| Crystal | Symmetry | Case | Method | Remark | Result | measured |
|---|---|---|---|---|---|---|
| Y2ScGaN4 | I-4m2 | - | HSE | - | optical absorption threshold at 10 per micron 2.542 eV; reflectance at 589 nm 27.72 %; n at 589 nm 3.223; extinction coefficient at 589 nm 0.051; n at 193 nm 2.442; extinction coefficient at 193 nm 1.633 | - |
| Pb2Zn2S3Te | Amm2 | at the lattice parameters of Pb2Cd2S3Te | AM05 | - | m_h* (harmonic average over directions) 0.748 m_0 | - |
| TaNi3 | P2_1/m | - | r²SCAN | - | DOS near E_F (about ±0.4 eV) 0.480 states/eV per atom | - |
| AlHfTi2N4 | P2/m | - | r²SCAN | - | ΔE_f -1.7 eV atom⁻¹ | - |
| kesterite-type Cu2HgSnSe4 | - | - | PET-MAD-S 1.6 (machine-learned potential) | - | elastic constant C44 29.14 GPa; isotropic Poisson ratio (VRH) 0.347; polycrystalline longitudinal sound velocity 3.603 km s⁻¹; v_t (polycrystal) 1.744 km s⁻¹; Debye temperature from elastic constants 200.2 K | - |
| W3VS6Te2 | Imm2 | - | r²SCAN | - | DOS near E_F (about ±0.4 eV) 0.288 states/eV per atom | - |
| GeSb2Te4 | - | sheet, -1% uniaxial strain along a shortest lattice vector | LDA | doubtful | ionization energy 5.2 eV | - |
| Ag3Co3Al | R3m | - | SevenNet-l3i5 (machine-learned potential) | - | minimum optical phonon frequency ω_min at the Γ point (imaginary modes negative) 30.37 cm-1 | - |
| La4IrO7 | C2/m | - | r²SCAN | - | minimum distance from O to its nearest neighbors 1.974 Å; distance from oxygen to the furthest atom in its first coordination sphere 2.533 Å | - |
| Sr3SiO | Imma | +0.5% biaxial strain in the (100) plane | HSE | - | a 7.092 Å; cell length b 10.13 Å; lattice constant c 7.182 Å; crystallographic density D_x 3.951 g cm⁻³; nearest-neighbor distance averaged over all atoms 2.676 Å; minimum distance from Si to its nearest neighbors 3.174 Å | - |
| cadmium monosulfide (CdS) | R-3m | - | rev-vdW-DF2 | - | bulk modulus K 29 GPa | CdS (hexagonal, P63mc): bulk modulus 59 GPa (polycrystal, 293 K) |
| calcium subnitride (Ca2N) | R-3m | - | rev-vdW-DF2 | - | ΔE_f -0.9 eV atom⁻¹ | - |
| C4H9NO4Se | Pc | external pressure of 3 GPa | rVV10 | doubtful: the cell isn't fully relaxed | atomic volume 9 Å3/atom | - |
| FePt6Au | I4/mmm | - | BEEF-vdW | - | DOS near E_F (about ±0.4 eV) 1.109 states/eV per atom; max. atomic spin moment m_s 3.222 μ_B | - |
| Y2ScInAs4 | I-4m2 | - | r²SCAN | - | DOS near E_F (about ±0.2 eV) 0.103 states/eV per atom | - |
| Mg2Cu | Fm-3m | at the lattice parameters of Mg2Ni | EAM (force field) | without LO-TO splitting | highest phonon wavenumber at q = 0 (without LO–TO splitting) 237 cm-1 | - |